Task: estimate the PET-OMat-S (machine-learned potential) result for tetragonal Fe5 Ni1 Pt4 (P4/mmm) (uniaxial strain ∥ [001]: +0.75%).
Answer: energy relative to the unstrained cell 0.520 meV/atom and uniaxial stress, positive in tension 1.682 GPa

Q: What does DFT-r2SCAN give for hexagonal Ga2 N6 Na3 Sc3 (P-6) ((0001) in-plane biaxial strain of +1.6%, no out-of-plane cell relaxation)?
A: The energy relative to the unstrained cell is 3.679 meV/atom and the mean in-plane stress, positive in tension is 2.746 GPa.

Task: estimate the DFT-r2SCAN result for hexagonal ordered FrZn₀.₅Cd₀.₅As (P-6m2) ((0001) plane strained biaxially by +1.5%).
Answer: energy relative to the unstrained cell 4.442 meV/atom and mean in-plane stress, positive in tension 1.335 GPa

Task: estimate the PET-MAD-S 1.6 (machine-learned potential) result for orthorhombic In1 Ni2 (Cmcm) (uniaxial strain ∥ [100]: +1.5%).
Answer: energy relative to the unstrained cell 0.703 meV/atom and uniaxial stress, positive in tension 1.142 GPa

Q: What does MACE-MPA-0 (machine-learned potential) give for tetragonal Ag1 In1 Sr6 (I4/mmm) (uniaxial strain ∥ [110]: -1.5%)?
A: The energy relative to the unstrained cell is 0.854 meV/atom and the uniaxial stress, positive in tension is -0.428 GPa.

Task: estimate the rigid-ion Morse (force field) result for orthorhombic barium metasilicate ((100) plane strained biaxially by -1.2%).
Answer: energy relative to the unstrained cell 1.239 meV/atom and mean in-plane stress, positive in tension -1.029 GPa

Q: What does MACE-MPA-0 (machine-learned potential) give for face-centered cubic ruthenium ((111) plane strained biaxially by +1%)?
A: The energy relative to the unstrained cell is 6.497 meV/atom and the mean in-plane stress, positive in tension is 7.234 GPa.

Q: What does CHGNet 0.3.0+D3(BJ) (machine-learned potential) give for C6H4ClNO (P21) (-1% biaxial strain in the (100) plane) (remark: doubtful: it relaxed to a cell whose proportions differ from the given one's by over 8%)?
A: The energy relative to the unstrained cell is 0.149 meV/atom and the mean in-plane stress, positive in tension is -0.234 GPa.

Q: What does DFT-r2SCAN give for orthorhombic Ag₂O₃ (silver(III) oxide) (Fdd2) ((100) plane strained biaxially by -1%)?
A: The energy relative to the unstrained cell is 1.532 meV/atom and the mean in-plane stress, positive in tension is -1.812 GPa.

Q: What does Hartree-Fock give for trigonal ordered Cd₀.₁₂₅Hg₀.₃₇₅Zn₀.₅Se (P3m1) ((10-10) plane strained biaxially by +0.8%)?
A: The energy relative to the unstrained cell is 1.038 meV/atom and the mean in-plane stress, positive in tension is 0.743 GPa.

Q: What does DFT-PBEsol give for rhombohedral Mg7 S2 Se2 Te3 (R3m) ((11-20) plane strained biaxially by -2.25%)?
A: The energy relative to the unstrained cell is 6.035 meV/atom and the mean in-plane stress, positive in tension is -1.480 GPa.

Q: What does PET-MAD-S 1.6 (machine-learned potential) give for orthorhombic In2 Te1 (Fmm2) (under +3.6% shear between [100] and [010])?
A: The energy relative to the unstrained cell is 2.933 meV/atom and the shear stress is 0.796 GPa.

Q: What does MEAM (force field) give for AgCu (R-3m) (+1.5% uniaxial strain along [0001], other dimensions held)?
A: The energy relative to the unstrained cell is 2.349 meV/atom and the uniaxial stress, positive in tension is 3.340 GPa.

Task: estimate the MACE-MPA-0 (machine-learned potential) result for UFe2P2 (P4/nmm) (+1% biaxial strain in the (001) plane).
Answer: energy relative to the unstrained cell 2.123 meV/atom and mean in-plane stress, positive in tension 2.465 GPa

Task: estimate the SevenNet-l3i5+D3(BJ) (machine-learned potential) result for InGaO3 (Cmc21) (-1% biaxial strain in the (010) plane).
Answer: energy relative to the unstrained cell 1.903 meV/atom and mean in-plane stress, positive in tension -2.389 GPa

Task: estimate the MEAM (force field) result for CoNiFe6 (Cmmm) (+6.75% shear strain between [010] and [100]).
Answer: energy relative to the unstrained cell 21.42 meV/atom and shear stress 8.792 GPa

Task: estimate the DFT (LDA) result for SrPtF6 (Fm-3m) (+3% biaxial strain in the (001) plane).
Answer: energy relative to the unstrained cell 17.04 meV/atom and mean in-plane stress, positive in tension 4.309 GPa

Q: What does PET-OMat-S (machine-learned potential) give for CaIn2 (P63/mmc) (+3% biaxial strain in the (11-20) plane)?
A: The energy relative to the unstrained cell is 9.964 meV/atom and the mean in-plane stress, positive in tension is 1.816 GPa.

Task: estimate the BLYP+D3 result for cubic CaH₂ (calcium hydride) (Fm-3m) ((001) in-plane biaxial strain of +1%, no out-of-plane cell relaxation).
Answer: energy relative to the unstrained cell 0.803 meV/atom and mean in-plane stress, positive in tension 0.970 GPa

Task: estimate the DFT-PBEsol result for tetragonal HfGeO₄ (hafnium germanate) (I4₁/a) (under +4.5% shear between [110] and [001]).
Answer: energy relative to the unstrained cell 5.055 meV/atom and shear stress 3.419 GPa

Q: What does r2SCAN+SOC give for hexagonal ZnPo (zinc polonide) (P6₃mc) ((0001) plane strained biaxially by +1%)?
A: The energy relative to the unstrained cell is 1.569 meV/atom and the mean in-plane stress, positive in tension is 0.764 GPa.

Q: What does rev-vdW-DF2 give for rhombohedral Bi1 P1 S6 Sn1 (R3) ((0001) plane strained biaxially by +3%)?
A: The energy relative to the unstrained cell is 12.62 meV/atom and the mean in-plane stress, positive in tension is 3.039 GPa.

Q: What does PET-OMAD-S+D3(BJ) (machine-learned potential) give for Sr3Ga2As4 (C2/c) (-0.8% biaxial strain in the (100) plane)?
A: The energy relative to the unstrained cell is 1.031 meV/atom and the mean in-plane stress, positive in tension is -0.834 GPa.

Q: What does DFT-PBEsol give for anatase titanium dioxide ((001) plane strained biaxially by +1%)?
A: The energy relative to the unstrained cell is 1.928 meV/atom and the mean in-plane stress, positive in tension is 2.901 GPa.